DFT results

[RPBE] Ni substituting for Al at the Σ3 (112)[1-10] symmetric tilt grain boundary in CsCl-type RuAl, one solute atom per 0.87 nm² (remark: not checked against measurements; a lower, rearranged form isn't counted): segregation energy from a substitutional site in bulk RuAl (negative if bound) (most stable site) = -0.25 eV